First-principles data

Calculations on rhombohedral Pt2Y3SrAs4 [R3m] (element: As) with r2SCAN yield a mean screening shift of As 3d5/2 of 0.10 eV.